First-principles data

Sc₄Hf₃ZrFe₁₆ (P-43m) was studied in r²SCAN, where its volume equals 15 Å³/atom.
NdAsO₃ (Pnma) was studied in r2SCAN, of the electrons alone, at long wavelengths, where its birefringence equals 0.100 and its optical index n equals 2.014.
Interstitial He in Zr9N11 (P2/m) was studied in r²SCAN, where its binding energy of an extra helium atom to the host lattice equals -0.29 eV, its ΔV on adding one He atom equals 3.4 Å³ and its He-induced change in net cell magnetic moment (one atom added) equals 0.00 μ_B.
Heᵢ in Ir₄Cu₂Ga₉ (P31m) was studied in r²SCAN (remark: in a cell of 15 atoms), where its binding energy of an extra helium atom to the host lattice equals -1.04 eV and its ΔV on adding one He atom equals 3.4 Å³.
The (21-31) surface of HgBe₃I₆ (R-3) was studied in r2SCAN+rVV10, where its specific surface energy equals 0.2 J/m2.
Within r²SCAN, FeSi-type ReSi is found to have a mass density of 13.13 g/cm^3, an E_hull (compound itself excluded from the hull) of 52 meV/atom, a cohesive energy of the solid of 6.40 eV atom⁻¹ and a density of states at the Fermi level of 0.62 per eV per atom. Experiment gives it a density of 13.04 g/cm³ (X-ray).
NaTi2(AsO4)3 (R-3) was studied in r²SCAN, where its computed direct gap Eg^dir equals 3.07 eV.
Os2Al2Si (P4/nmm) was studied in r²SCAN, where its net magnetization equals 0.0 μB/atom.
The (100) surface of Nb5CoGa2 (I4/mcm) was studied in r²SCAN, where its vacuum work function equals 4.2 eV.
Cu2MoTe4 (I-42m) was studied in r2SCANh, where its computed direct gap Eg^dir equals 1.20 eV, its computed energy gap including spin-orbit interaction equals 0.90 eV, its mass density equals 5.99 g/cm^3 and its E_hull (compound itself excluded from the hull) equals 34 meV/atom.
Li₄BaAs₂ (R-3m) (temperature: 300, doping: 20) was studied in scattering in proportion to the density of states in r2SCAN with spin-orbit coupling, where its Seebeck coefficient α with DOS-proportional scattering at an n-type carrier density of 10²⁰ cm⁻³ and 300 K equals -93 uV/K and its Seebeck coefficient α at room temperature for 10²⁰ cm⁻³ hole doping with relaxation time τ ∝ 1/DOS equals 58 uV/K.
Ti₂Si (Fddd) was studied in r²SCAN, where its mass density equals 4.41 g/cm^3, its E_hull (compound itself excluded from the hull) equals 18 meV/atom, its cohesive energy of the solid equals 5.38 eV atom⁻¹ and its density of states at the Fermi level equals 0.49 per eV per atom.
The (201) surface of CsNO3 (Pmmn) was studied in r2SCAN+rVV10, where its specific surface energy equals 0.3 J/m2.
Sb_Te in Cd₃BeTe₄ (P-43m) was studied in the study of a defect (r2SCAN+rVV10, along one configuration coordinate), where its Huang-Rhys factor of the defect equals 11.1 and its acceptor emission bandwidth at RT equals 0.25 eV.
Interstitial H in K3Na2In4I9 (Immm) was studied in r2SCAN+rVV10, against HSE06's band edges, where its depth of the defect's deepest level from the nearer band edge equals 0.93 eV, its donor energy level below the bottom of the conduction band equals 1.14 eV, its acceptor CTL w.r.t. VBM equals 0.93 eV and its formation energy of interstitial H⁺ with the Fermi level at the valence band maximum equals 0.85 eV.
Within r2SCAN+rVV10, BaWS₄ (I4₁/a) is found to have a net magnetization of 0.0 μB/atom.
The (001) surface of LaOs2B2 (I4/mmm) was studied in r2SCAN+rVV10, where its specific surface energy equals 1.5 J/m2.
Within r2SCAN+rVV10, Pb8PtO8 (P-4m2) is found to have a mass density of 8.67 g/cm^3, an E_hull (compound itself excluded from the hull) of 155 meV/atom and a cohesive energy of the solid of 4.20 eV atom⁻¹.
Within r2SCAN+rVV10, InAl₂Sb₃ (P3m1) is found to have a volume of 31 Å³/atom.
MgSiO₃ (P-1) was studied in HSE, where its computed electronic band gap equals 5.8 eV. Experiment gives MgSiO3 (enstatite, Pbca) a band gap of 8.8 eV (300 K, normal-incidence specular reflectance).
Within r²SCAN, the (118) surface of MoGaAl (I41md) is found to have a specific surface energy of 2.1 J/m2.
Within r2SCAN+D4, YSb₄Te₂ (R-3m) is found to have a Wulff-shape surface energy Σγ_hkl A_hkl/ΣA_hkl of 0.43 J/m2, a fractional area of the dominant set of symmetry-equivalent faces on the Wulff polyhedron of 36 %, a Wulff shape flatness of 1.72, an elongation of the Wulff shape of 1, a sphericity of the equilibrium crystal shape of 0.89 and a nanoparticle formation energy (size 5 nm) of -0.455 eV atom⁻¹.
KZr₂CO₂ (P-3m1) was studied in r²SCAN, where its mass density equals 5.29 g/cm^3, its E_hull (compound itself excluded from the hull) equals 19 meV/atom, its cohesive energy of the solid equals 6.47 eV atom⁻¹ and its density of states at the Fermi level equals 0.16 per eV per atom.
Within r2SCAN+rVV10, ZnInI₃ (Pmma) is found to have an E_form of -0.6 eV atom⁻¹.